Calculated properties

With r2SCAN+D4, we obtain for ZrCl<sub>3</sub> (C2/m, monoclinic) a density of 3.14 g/cm³ and an energy above competing phases of 4 meV/atom. Experimentally, ZrCl3 (phase not stated) has a density of 3.05 g/cm³. With r2SCAN meta-GGA, we obtain for RhIr (C2/m, monoclinic) a density of 17.57 g/cm³, an energy above competing phases of -4 meV/atom, a cohesive energy of 6.31 eV/atom and a states at Fermi level of 0.94 per eV per atom. With r2SCAN meta-GGA, we obtain for LaCoNiAl5 (Imm2) a density of 4.79 g/cm³, an energy above competing phases of 16 meV/atom, a cohesive energy of 4.47 eV/atom and a states at Fermi level of 0.38 per eV per atom. With r2SCAN+rVV10, we obtain for Bi<sub>2</sub>I<sub>5</sub>Cl (P1, triclinic) a density of 5.45 g/cm³, an energy above competing phases of 12 meV/atom and a cohesive energy of 2.33 eV/atom. With r2SCAN meta-GGA, we obtain for NiBeSi<sub>3</sub> (R3m, rhombohedral) a density of 3.31 g/cm³, a cohesive energy of 4.53 eV/atom and a states at Fermi level of 0.349 per eV per atom. Calculations on Na<sub>2</sub>TlGe<sub>3</sub>Cl<sub>9</sub> (P3c1, trigonal) with r2SCAN meta-GGA yield a density of 3.05 g/cm³, an energy above competing phases of 32 meV/atom and a cohesive energy of 3.08 eV/atom. With r2SCAN meta-GGA, we obtain for K<sub>3</sub>NbO<sub>4</sub> (P6<sub>3</sub>mc, hexagonal) a density of 2.62 g/cm³ and a cohesive energy of 4.90 eV/atom. Calculations on LiAgI<sub>2</sub> (I-42d, tetragonal) with r2SCAN meta-GGA yield a density of 4.48 g/cm³, an energy above competing phases of 3 meV/atom and a cohesive energy of 2.59 eV/atom. With r2SCAN meta-GGA, we obtain for NaTaMoO<sub>6</sub> (R3, rhombohedral) a density of 5.77 g/cm³, an energy above competing phases of 58 meV/atom and a cohesive energy of 6.02 eV/atom. Calculations on AgTe<sub>3</sub> (Im-3m, cubic) with r2SCAN+rVV10 yield a density of 7.27 g/cm³, an energy above competing phases of 11 meV/atom, a cohesive energy of 2.69 eV/atom and a states at Fermi level of 0.61 per eV per atom. With r2SCAN meta-GGA, we obtain for MgSnO<sub>3</sub> (R3c, rhombohedral) a density of 5.70 g/cm³, an energy above competing phases of 6 meV/atom and a cohesive energy of 5.01 eV/atom. With r2SCAN meta-GGA, we obtain for SrAgO<sub>2</sub> (P3<sub>1</sub>12, trigonal) a density of 5.47 g/cm³, a cohesive energy of 4.10 eV/atom and a states at Fermi level of 0.213 per eV per atom. With DFT (PBEsol), we obtain for La<sub>2</sub>C<sub>2</sub>S (C2/m, monoclinic) a density of 5.62 g/cm³ and a states at Fermi level of 0.40 per eV per atom. Calculations on ZrGeTe (P4/nmm) with r2SCAN+rVV10 yield a density of 7.13 g/cm³, an energy above competing phases of -57 meV/atom, a cohesive energy of 5.08 eV/atom and a states at Fermi level of 0.14 per eV per atom. Experimentally, it has a density of 7.66 g/cm³ (tetragonal, X-ray density). With DFT (PBE), we obtain for LuInGa<sub>2</sub> (P4/mmm, tetragonal) a density of 8.60 g/cm³, an energy above competing phases of 27 meV/atom, a cohesive energy of 3.33 eV/atom and a states at Fermi level of 0.38 per eV per atom. Calculations on CaAuP (P6<sub>3</sub>/mmc, hexagonal) with r2SCAN meta-GGA yield a density of 7.11 g/cm³ and a states at Fermi level of 0.04 per eV per atom. Calculations on NaLiTe<sub>2</sub> (Pmma, orthorhombic) with r2SCAN+rVV10 yield a density of 4.12 g/cm³, an energy above competing phases of 115 meV/atom, a cohesive energy of 2.72 eV/atom and a states at Fermi level of 0.39 per eV per atom. Calculations on Li<sub>2</sub>PdCu (Fm-3m, cubic) with DFT (PBEsol) yield a density of 6.24 g/cm³ and a states at Fermi level of 0.24 per eV per atom. With r2SCAN meta-GGA, we obtain for WReAl (P4mm, tetragonal) a density of 14.76 g/cm³, an energy above competing phases of 94 meV/atom, a cohesive energy of 6.54 eV/atom and a states at Fermi level of 0.25 per eV per atom. With r2SCAN meta-GGA, we obtain for ThAl<sub>2</sub> (I4<sub>1</sub>/amd, tetragonal) a density of 6.71 g/cm³, an energy above competing phases of -58 meV/atom, a cohesive energy of 4.88 eV/atom and a states at Fermi level of 0.10 per eV per atom. Experimentally, ThAl2 (P6/mmm) has a density of 6.822 g/cm³ (X-ray density). With r2SCAN meta-GGA, we obtain for NaHgBi (F-43m, cubic) a density of 8.25 g/cm³, a cohesive energy of 1.56 eV/atom and a states at Fermi level of 0.127 per eV per atom. Calculations on Sn<sub>4</sub>As<sub>3</sub>I (R-3m, rhombohedral) with r2SCAN+rVV10 yield a density of 6.43 g/cm³, a cohesive energy of 3.17 eV/atom and a states at Fermi level of 0.471 per eV per atom. With r2SCAN+rVV10, we obtain for LiCaCl<sub>3</sub> (R3c, rhombohedral) a density of 2.23 g/cm³, an energy above competing phases of 20 meV/atom and a cohesive energy of 4.07 eV/atom. Calculations on NiPtTe<sub>2</sub> (R3m, rhombohedral) with r2SCAN+rVV10 yield a density of 9.89 g/cm³, a cohesive energy of 4.25 eV/atom and a states at Fermi level of 0.475 per eV per atom. With r2SCAN meta-GGA, we obtain for CsZn4Sb3 (P-43m) a density of 4.86 g/cm³, a cohesive energy of 1.90 eV/atom and a states at Fermi level of 0.186 per eV per atom. Calculations on LaAuBi<sub>2</sub> (P4/nmm, tetragonal) with DFT (PBE) yield a density of 11.00 g/cm³, an energy above competing phases of 40 meV/atom, a cohesive energy of 3.74 eV/atom and a states at Fermi level of 0.41 per eV per atom. With r2SCAN meta-GGA, we obtain for SrMgF<sub>4</sub> (Cmc2<sub>1</sub>, orthorhombic) a density of 3.92 g/cm³, an energy above competing phases of 18 meV/atom and a cohesive energy of 5.19 eV/atom. When SrMgF4 (Cmcm) is measured, the density is 3.9 g/cm³ (X-ray density, X-ray powder diffraction). With r2SCAN meta-GGA, we obtain for KGeTe (Cmcm, orthorhombic) a density of 3.54 g/cm³, an energy above competing phases of 260 meV/atom, a cohesive energy of 2.82 eV/atom and a states at Fermi level of 0.39 per eV per atom. Calculations on BaHfCl<sub>6</sub> (R-3, rhombohedral) with r2SCAN+rVV10 yield a density of 3.74 g/cm³, an energy above competing phases of 44 meV/atom and a cohesive energy of 4.57 eV/atom. Calculations on BiNbSe2 (P-6m2) with r2SCAN+rVV10 yield a density of 8.34 g/cm³, an energy above competing phases of 97 meV/atom, a cohesive energy of 4.34 eV/atom and a states at Fermi level of 0.46 per eV per atom. Calculations on NaLi<sub>4</sub> (R-3m, rhombohedral) with DFT (PBE) yield a density of 0.72 g/cm³, an energy above competing phases of 38 meV/atom, a cohesive energy of 1.46 eV/atom and a states at Fermi level of 0.47 per eV per atom. With r2SCAN+D4, we obtain for N<sub>2</sub>S<sub>3</sub>O (Cc, monoclinic) a density of 2.10 g/cm³ and an energy above competing phases of 388 meV/atom.